Computed values

When CaCl₄ [P-1, no. 2] is calculated with PET-MAD-S 1.6 (machine-learned potential), the formation energy is -1.66 eV/atom.